With RPBE on rescaled r²SCAN geometries, we obtain for a pair of substitutional manganese (replacing cobalt) and interstitial oxygen atoms in cobalt [Fm-3m] (108-site supercell, pair separation 1.84 Å, 3 common host neighbors, O coordinated by 3 Co) (remark: not checked against measurements) a binding energy (positive if they attract) of -0.372 eV.